Calculated properties

| formula | symmetry | system | method | remark | highest Γ-point phonon frequency [cm^-1] |
|---|---|---|---|---|---|
| RhMn | R3̄m | - | GGA-PBEsol | not the ground state; doubtful; without LO-TO splitting | 300 |
| ScIn₃AlN₅ | R3m | - | r²SCAN | without LO-TO splitting | 746 |
| CsIF₂ | P6₃/mmc | - | DFT-LDA | without LO-TO splitting | 479 |
| CuAl₃P₂Se₂ | P4̄m2 | - | PET-OMAD-S (machine-learned potential) | without LO-TO splitting | 444 |
| FeCu4S4 | I-42m | +3% uniaxial strain along [001] | GGA-PBEsol | without LO-TO splitting | 365 |
| MgHf3N4 | Pm-3m | +3.6% shear strain between [001] and [110] | GGA-PBEsol | without LO-TO splitting | 550 |
| BeHgZnTe₃ | Imm2 | - | GGA-PBEsol | without LO-TO splitting | 443 |
| MnAlSn | I4mm | - | r²SCAN | without LO-TO splitting | 375 |
| BaZn2Sb | P4mm | - | PET-OMat-S (machine-learned potential) | without LO-TO splitting | 137 |
| GeSb2S4 | R-3m | -3% biaxial strain in the (0001) plane | rVV10 | without LO-TO splitting | 292 |
| CsLuO₂ | P6₃/mmc | - | r²SCAN | without LO-TO splitting | 484 |
| thortveitite-type Sc₂Ge₂O₇ | C2/m | -1.5% (100) biaxial strain | GGA-PBEsol | without LO-TO splitting | 999 |
| Be₂CuGaTe₄ | I4̄2m | - | DFT-LDA | without LO-TO splitting | 479 |
| Mg2SbN | R-3m | - | GGA-PBEsol | without LO-TO splitting | 482 |
| Hg2MgZn3S6 | Cm | +6.75% shear strain between [001] and [010] | HSE | without LO-TO splitting | 358 |
| WPt₅ | P6̄2m | +2% strain applied along the [11̄00] axis | r²SCAN | without LO-TO splitting | 184 |
| Sc₃Ru₂Tl | P4/mmm | - | SG4 | without LO-TO splitting | 311 |
| LiSrP | P-6m2 | -1.2% biaxial strain in the (11-20) plane | SG4 | without LO-TO splitting | 452 |
| Na₃InP₂ | Ibam | - | r²SCAN+D3(BJ)-ATM | without LO-TO splitting | 295 |
| CaAu2In | Fm-3m | - | PET-OMAD-S (machine-learned potential) | without LO-TO splitting | 204 |
| Al₃Ga₂N₄As | R3m | - | SevenNet-l3i5 (machine-learned potential) | doubtful: it relaxed to a cell whose proportions differ from the given one's by over 8%; without LO-TO splitting | 760 |
| rhombohedral LaAlO₃ | - | +2.4% (101̄0) biaxial strain | GGA-PBEsol | without LO-TO splitting | 717 |
| Cd3BeS2Te2 | P3m1 | at 6 GPa | GGA-PBEsol | without LO-TO splitting | 609 |
| Ti₂TaAl₃ | P2/m | - | MACE-MPA-0 (machine-learned potential) | without LO-TO splitting | 297 |